Computed values

formula	symmetry	system	theory	remark	formation energy from the elements [eV per atom]
monoclinic TiZrPTe2	C2/m, no. 12	-	PBE+D3(BJ)	-	-1.03
ScSbSe2Te	R3m	sheet, 1 layer	SCAN	doubtful: it includes the strain energy of another functional's geometry	-0.84